At the r²SCAN level, hcp elemental iron (space group P6_3/mmc) shows a Re εr at 633 nm wavelength of -4.1 and an ε2 at 633 nm of 24. At the r²SCAN level, UCoAs2 (space group P4/nmm) (remark: metallic, and in good metals electrons carry most of the heat) shows a B/G of 1.60, a longitudinal acoustic velocity of 4.32 km/s, a shear sound velocity of 2.53 km/s, an average elastic wave velocity vm of 2.80 km/s, a θ_Debye of 318 K and a theoretical minimum κL of 0.76 W/m·K. According to r²SCAN, Ti2FeNi9 (space group P4/mmm) has a lightness (L*) of 85, an a* value of 0.00, a b* coordinate in CIELAB colour space of 0.00 and a C* (CIELAB color) of 0.00. According to r²SCAN, RbTlCO3 (space group C2/m) has an electron effective mass mn* (density of states) of 2.9 m_0, a Nc at 300 K of 1.3e+20 cm^-3, a CB1–CB2 separation of 1.07 eV, a hole eff. mass of 3.1 m_0, a hole DOS mass mdh of 8.3 m_0 and an effective density of states in the valence band at 300 K of 6e+20 cm^-3.